Simulation summary

orthorhombic Sc3Ag2Sn (space group Cmmm, no. 65) / DFT (r2SCAN) / principal EFG component V_zz at the Ag site: -2.70 ×10²¹ V/m² / η_Q(Ag): 0.13 / principal EFG component V_zz at the Sn site: 2.71 ×10²¹ V/m² / η_Q(Sn): 0.89
K3NaZn2F9 (space group P-3m1) / DFT (r2SCAN) / cell volume per atom: 14 Å3/atom